r2SCAN run on tetragonal AgHgLi6 [P4/mmm, no. 123] (remark: doubtful: it includes the strain energy of another functional's geometry) finished: energy of mixing from HgLi3 and AgLi3 in the Fm-3m structure = 6.066 meV/atom